{"compound": "clean Cu(111) surface", "system": "reaction C5H7N2* + H2 → IMe + H* at a full inhibitor layer of 1,3-dimethylimidazol-2-ylidene (bound by IMe → C5H7N2* + ½ H2; 3.4 per nm²), 1.48 nm² cell, gas at 10 Pa", "method": "transition-state theory on rev-vdW-DF2//r2SCAN+rVV10", "remark": "r2SCAN+rVV10 missed its lab check on layers' densities and losses; a higher saddle may lie on the way; the loss may only thin the layer", "log10 of the net rate per site in s⁻¹ at 150 °C, for this reaction in the absence of competing ones": -7.1, "log10 of the net rate per site in s⁻¹ at 250 °C, for this reaction in the absence of competing ones": -5.1, "log10 of the net rate per site in s⁻¹ at 350 °C, for this reaction in the absence of competing ones": -3.8, "log10 of the net rate per site in s⁻¹ at 450 °C, for this reaction in the absence of competing ones": -2.8}
{"compound": "Mo native oxide, modeled as a-MoO3 with 4.1 OH/nm²", "system": "reaction Ru(tmm)(CO)3 → Ru(tmm)(CO)2* + CO (Ru(tmm)(CO)3 = tricarbonyl(trimethylenemethane)ruthenium) at a full inhibitor layer of acetic acid (bound by AcOH + OH* → C2H3O2* + H2O; 4.1 per nm²), 1.46 nm² cell, gas at 10 Pa", "method": "transition-state theory on rev-vdW-DF2//r2SCAN+rVV10", "remark": "not checked against measurements; from a constrained structure, not a true saddle; one patch of a glass that a learned potential made; the reference layer relaxed to a lower form; with estimated vibrations", "log10 of the reaction probability per surface collision at 250 °C": -16.4}
{"compound": "clean TiN(100) surface", "system": "Mo(CO)6 adsorbed on a full inhibitor layer of isopropanol (bound by iPrOH → C3H7O* + ½ H2; 5.0 per nm²), 1.78 nm² cell, gas at 10 Pa", "method": "transition-state theory on r2SCAN+rVV10", "remark": "not checked against measurements; its electronic state is in doubt; with estimated vibrations", "log10(θ) at adsorption-desorption equilibrium for the intact molecule, 250 °C, reactions ignored": -9.7}
{"compound": "methylated amorphous SiO2 (a model of SiOCH), with 2.8 Si-CH3 and 1.4 OH per nm², carrying the product of O-H* + Mo(NMe2)4 → O-Mo(NMe2)3* + HNMe2", "system": "reaction Mo(NMe2)3* + H2 → MoH(NMe2)2* + HNMe2, 1.45 nm² cell", "method": "optB88-vdW//r2SCAN+rVV10", "remark": "not checked against measurements; a structure isn't fully relaxed; one patch of a glass that a learned potential made; the reference surface isn't in its lowest form; the reference surface relaxed to a lower form; the slab may have a lower form", "reaction energy with the products still adsorbed, referenced to the separated reactants [eV]": -0.06, "reaction energy including product desorption, relative to the separated reactants [eV]": 0.85, "gaseous product desorption energy [eV]": 0.90}
{"compound": "bare Ru(0001)", "system": "tricarbonyl(trimethylenemethane)ruthenium adsorbed on a full inhibitor layer of butyltrihydroxysilane (bound by Si(nBu)(OH)3 → SiC4H11O3* + ½ H2; 5.1 per nm²), 1.57 nm² cell", "method": "transition-state theory on optB88-vdW//r2SCAN+rVV10", "remark": "not checked against measurements; with estimated vibrations", "log10(k_des/s⁻¹) for molecular desorption at 150 °C": 12.4}
{"compound": "4H-SiC(0001), with one H on each top Si atom", "system": "reaction Si-H* + MoCl5 → Si-Cl* + MoHCl4, 0.98 nm² cell", "method": "r2SCAN+rVV10", "remark": "on the hexagonally stacked one of this polytype's two terraces", "Bader charge on the reacting Si atom in the transition state [e]": 2.70, "Bader charge on the reacting H atom in the transition state [e]": -0.46, "Bader charge on the reacting Mo atom in the transition state [e]": 2.04, "Bader charge on the reacting Cl atom in the transition state [e]": -0.54}
{"compound": "amorphous Al2O3 with 7.2 OH per nm²", "system": "reaction O-H* + SiMe2(NMe2)2 → O-SiMe2(NMe2)* + HNMe2 (SiMe2(NMe2)2 = bis(dimethylamino)dimethylsilane), 1.11 nm² cell", "method": "rev-vdW-DF2//r2SCAN+rVV10", "remark": "not checked against measurements; one patch of a glass that a learned potential made; the slab has a lower form", "reaction energy with the products still adsorbed, referenced to the separated reactants [eV]": -1.29, "gaseous product desorption energy [eV]": 0.39}
{"compound": "hydroxylated monoclinic HfO2(-111) surface with 2.3 terminal and 2.3 bridging OH groups per nm²", "system": "bis(cyclopentadienyl)ruthenium adsorbed, 1.31 nm² cell", "method": "HSE06-D3(BJ)//r2SCAN+rVV10", "remark": "not checked against measurements; the reference surface relaxed to a lower form", "molecular ΔE_ads (negative for binding) [eV]": -0.97}
{"compound": "bare NiAl(110)", "system": "bis(ethylcyclopentadienyl)ruthenium adsorbed on a full inhibitor layer of aniline (bound by aniline → C6H6N* + ½ H2; 4.3 per nm²), less one molecule per cell,, 0.92 nm² cell", "method": "r2SCAN+rVV10", "remark": "not checked against measurements; crowded by its periodic images", "molecular ΔE_ads (negative for binding) [eV]": -0.86}
{"compound": "amorphous Si3N4 with 4.3 NH2 and 4.3 NH per nm², carrying the product of N-H* + Ru(cymene)(chd) → N-Ru(cymene)(chd·H)*", "system": "reaction Ru(cymene)(chd·H)* + H2 → Ru(chd·H)(H2)* + cymene (with the co-reactant's H-H bond parted), 1.16 nm² cell, gas at 10 Pa", "method": "transition-state theory on optB88-vdW//r2SCAN+rVV10", "remark": "not checked against measurements; a lower path may exist; crowded by its periodic images; its edge-sharing tetrahedra may be unusually reactive; one patch of a glass that a learned potential made; the reference surface relaxed to a lower form; the saddle covers only part of the step; the slab has a lower form; the surface rearranged as it relaxed; with estimated vibrations", "Arrhenius activation energy referenced to the adsorbed state at 250 °C [eV]": 0.89, "decadic logarithm of the rate coefficient in s⁻¹ for reaction out of the adsorbed state at 250 °C": 2.9, "log10(k_−1/s⁻¹) for the reverse step at 250 °C": 1.7, "log10 of the reaction probability per surface collision at 250 °C": -10.5}
{"compound": "bare WC(0001), ending in W", "system": "reaction Ru(tmm)(CO)3 → C7H5O3Ru* + H* (by C-H scission; Ru(tmm)(CO)3 = tricarbonyl(trimethylenemethane)ruthenium), 0.88 nm² cell", "method": "RPBE//r2SCAN+rVV10", "remark": "r2SCAN+rVV10 missed its lab check on barriers; the adsorbed molecule has a nearly broken bond", "ETS − EIS, with the adsorbed state as initial state (IS) [eV]": 0.64}
{"compound": "Si(110) at 1 ML H coverage (one H on every top-layer Si)", "system": "reaction Si-H* + RuCp2 → Si-Ru(C5H5)* + CpH (RuCp2 = bis(cyclopentadienyl)ruthenium), 1.25 nm² cell, gas at 10 Pa", "method": "transition-state theory on rev-vdW-DF2//r2SCAN+rVV10", "remark": "this method missed its lab check on sticking probabilities", "Arrhenius activation energy referenced to the adsorbed state at 250 °C [eV]": 2.23, "decadic logarithm of the rate coefficient in s⁻¹ for reaction out of the adsorbed state at 250 °C": -8.3, "log10(k_−1/s⁻¹) for the reverse step at 250 °C": 11.2, "log10 of the reaction probability per surface collision at 250 °C": -21.5}
{"compound": "Si0.5Ge0.5(100)(2×1) at 1 ML Cl coverage (one Cl on each dimer atom)", "system": "reaction Cl* + PH2(tBu) → H* + PH(tBu)Cl (PH2(tBu) = (tert-butyl)phosphine), 1.22 nm² cell", "method": "r2SCAN+rVV10", "remark": "this method missed its lab check on barriers; a lower path may exist; a lower, reacted state exists; one random arrangement of the alloy", "ETS − EIS, with the adsorbed state as initial state (IS) [eV]": 2.18}
{"compound": "clean Co(0001) surface", "system": "reaction C2H5O* → C2H4O + H* at a full inhibitor layer of ethanol (bound by EtOH → C2H5O* + ½ H2; 5.4 per nm²), 1.47 nm² cell", "method": "transition-state theory on rev-vdW-DF2//r2SCAN+rVV10", "remark": "r2SCAN+rVV10 missed its lab check on layers' densities and losses", "Arrhenius activation energy for the forward reaction (250 °C) [eV]": 0.82, "base-10 logarithm of the forward rate constant in s⁻¹ at 250 °C": 5.2, "log10(k_−1/s⁻¹) for the reverse step at 250 °C": 11.0}
{"compound": "hydroxylated m-ZrO2(-111) slab carrying 4.5 bridging OH per nm²", "system": "reaction Ru(acac)2(CO)2 → Ru(acac)(CO)2* + acac* (Ru(acac)2(CO)2 = bis(acetylacetonato)dicarbonylruthenium), 1.33 nm² cell", "method": "r2SCAN+rVV10", "TS imaginary frequency (lower bound) [cm-1]": 99, "zero-point energy of the transition state less that of the separated reactants [eV]": 0.01}
{"compound": "clean W(110) surface", "system": "reaction Al(iBu)3 → C12H26Al* + H* (by C-H scission; Al(iBu)3 = triisobutylaluminium) at a full inhibitor layer of aniline (bound by aniline → C6H6N* + ½ H2; 2.7 per nm²), 1.48 nm² cell", "method": "r2SCAN+rVV10", "Bader charge on the reacting C atom in the transition state [e]": -0.21, "Bader charge on the reacting H atom in the transition state [e]": -0.15}
{"compound": "amorphous Si2N2O with 1.7 NH2, 3.4 OH and 3.4 NH per nm²", "system": "reaction O-[C3H9Si]* + Ru(EtCp)2 → O-Ru(EtCp)* + [C3H9Si]EtCp (Ru(EtCp)2 = bis(ethylcyclopentadienyl)ruthenium) at a full inhibitor layer of (dimethylamino)trimethylsilane (bound by SiMe3(NMe2) + H* → SiC3H9* + C2H7N; 2.5 per nm²), 1.18 nm² cell, gas at 10 Pa", "method": "transition-state theory on r2SCAN+rVV10", "remark": "not checked against measurements; from a constrained structure, not a true saddle; its edge-sharing tetrahedra may be unusually reactive; one patch of a glass that a learned potential made; the final products' energy is unknown; the slab has a lower form; with estimated vibrations", "log10 of the net rate per site in s⁻¹ at 150 °C, for this reaction in the absence of competing ones": -58.3, "log10 of the net rate per site in s⁻¹ at 250 °C, for this reaction in the absence of competing ones": -47.5, "log10 of the net rate per site in s⁻¹ at 350 °C, for this reaction in the absence of competing ones": -40.1}
{"compound": "bare Mo(110) versus β-Si3N4(0001) with 6.0 Si-H and 6.0 NH per nm²", "system": "initial uptake of MoCl5 with no inhibitor, precursor at 10 Pa", "method": "transition-state theory on rev-vdW-DF2//r2SCAN+rVV10 (no better than guessing on published processes)", "remark": "this method missed its lab check on sticking probabilities; first steps on ideal surfaces, not a film's selectivity; this approach missed its lab check on selectivity; uptake on H-terminated Si3N4 is rough; uptake on Mo(110) may be too high", "log10 of the uptake rate on Mo(110) over that on H-terminated Si3N4 at 250 °C": 10.7, "log10 of the uptake rate on Mo(110) over that on H-terminated Si3N4 at 400 °C": 9.2, "log10 of the uptake rate on Mo(110) over that on H-terminated Si3N4 at 550 °C": 8.2}
{"compound": "native-oxide model for ruthenium consisting of a disordered RuO2 layer on Ru(0001) with 3.8 OH per square nanometre", "system": "MoCl5 adsorbed on a full inhibitor layer of butanethiol (bound by BuSH + OH* → C4H9S* + H2O; 3.8 per nm²), 1.57 nm² cell", "method": "transition-state theory on r2SCAN+rVV10", "remark": "not checked against measurements; one patch of a glass that a learned potential made; the adsorbed precursor is ionized, so this holds only at about one per cell; with estimated vibrations", "kB T² d ln k_des/dT for molecular desorption at 400 °C [eV]": 1.16, "log10 of the prefactor of molecular desorption in s⁻¹ at 400 °C": 16.8, "log10(k_des/s⁻¹) for molecular desorption at 250 °C": 5.6, "log10(k_des/s⁻¹) for molecular desorption at 400 °C": 8.2, "log10(k_des/s⁻¹) for molecular desorption at 550 °C": 9.7}
{"compound": "AlN(0001), with NH2 on three in four of the top Al atoms and NH3 on the rest, carrying the product of Mo(MeCp)(CO)2(NO) → Mo(MeCp)(CO)(NO)* + CO", "system": "reaction Mo(MeCp)(CO)(NO)* + H2 → Mo(MeCp)(CO)(NO)(H2) (which leaves the surface), 1.00 nm² cell, gas at 10 Pa", "method": "transition-state theory on r2SCAN+rVV10", "remark": "not checked against measurements; the polar slab has an unscreened field", "log10(k_des/s⁻¹) of the gaseous product at 250 °C": 12.5, "log10 of the reaction probability per surface collision at 250 °C": -9.5}
{"compound": "wurtzite CoO(0001) with 5.7 bridging OH per nm² (a model of cobalt's native oxide)", "system": "reaction O-H* + Ru(tmm)(CO)3 → O-Ru(CO)3(tmm·H)* (Ru(tmm)(CO)3 = tricarbonyl(trimethylenemethane)ruthenium) at a full inhibitor layer of butanethiol (bound by BuSH + OH* → C4H9S* + H2O; 5.7 per nm²), less one molecule per cell,, 1.40 nm² cell, gas at 10 Pa", "method": "transition-state theory on optB88-vdW//r2SCAN+rVV10", "remark": "not checked against measurements; a higher saddle may lie on the way; from a constrained structure, not a true saddle; other bonds change too; this method nearly closes the oxide's gap; with estimated vibrations", "log10(k_−1/s⁻¹) for the reverse step at 250 °C": -2.0}
{"compound": "clean TiN(100) vs. amorphous Si3N4 (4.3 NH2/nm², 4.3 NH/nm²)", "system": "initial uptake of (cyclopentadienyl)tris(dimethylamido)zirconium with no inhibitor, precursor at 10 Pa", "method": "transition-state theory on rev-vdW-DF2//r2SCAN+rVV10 (no better than guessing on published processes)", "remark": "this method missed its lab check on sticking probabilities; first steps on ideal surfaces, not a film's selectivity; one patch of a glass that a learned potential made; the limits are for a further step that takes 1 s or no time; the slab has a lower form; this approach missed its lab check on selectivity; uptake on TiN(100) may be too high", "lower limit of log10 of the uptake rate on TiN(100) over that on Si3N4 at 350 °C": 1.3, "upper end of the estimated range of log10 of the TiN(100)-to-Si3N4 uptake rate ratio at 350 °C": 2.3}
{"compound": "hydroxylated wurtzite ZnO(0001), with 5.6 bridging OH per nm²", "system": "reaction [C4H9S]* + Ru(EtCp)2 → EtCp* + [C4H9S]Ru(EtCp) (Ru(EtCp)2 = bis(ethylcyclopentadienyl)ruthenium) at a full inhibitor layer of butanethiol (bound by BuSH + OH* → C4H9S* + H2O; 5.5 per nm²), less one molecule per cell,, 1.44 nm² cell, gas at 10 Pa", "method": "transition-state theory on r2SCAN+rVV10", "remark": "not checked against measurements; from a constrained structure, not a true saddle; the polar slab has an unscreened field; with estimated vibrations", "log10 of the pre-exponential factor for the reaction from the adsorbed state in s⁻¹ at 250 °C": 12.9, "decadic logarithm of the rate coefficient in s⁻¹ for reaction out of the adsorbed state at 250 °C": -38.2}
{"compound": "Ge(100)-(2×1) with H-Ge-Ge-H surface dimers (one H per dimer atom)", "system": "reaction Ge-H* + AsH3 → Ge-AsH2* + H2, 1.28 nm² cell, gas at 10 Pa", "method": "transition-state theory on optB88-vdW//r2SCAN+rVV10", "remark": "r2SCAN+rVV10 missed its lab check on sticking probabilities; a lower path may exist", "Arrhenius activation energy referenced to the adsorbed state at 250 °C [eV]": 1.58, "decadic logarithm of the rate coefficient in s⁻¹ for reaction out of the adsorbed state at 250 °C": -3.0, "log10(k_−1/s⁻¹) for the reverse step at 250 °C": -8.5, "log10 of the reaction probability per surface collision at 250 °C": -16.0}